DFT results

r2SCAN predicts that AgLa3Mg2 (P4/mmm, no. 123) has a density of states within about 0.2 eV of the Fermi energy of 0.962 states/eV per atom, a free-carrier plasma energy averaged over all directions of 3.260 eV, a Drude ħω_p (ab-plane component) of 3.428 eV, a c-axis Drude plasma frequency of 2.895 eV, a direction-averaged ρλ of 19.44 10⁻¹⁶ Ω m² and a ρ0λ within the basal plane of 17.08 10⁻¹⁶ Ω m². BEEF-vdW gives Ti3S2Te4 (P3m1, no. 156) (under 6 GPa pressure) (remark: doubtful: the average over energy may be far from the value at the Fermi level itself, and can even change the other way) a density of states within about 0.2 eV of the Fermi energy of 0.466 states/eV per atom.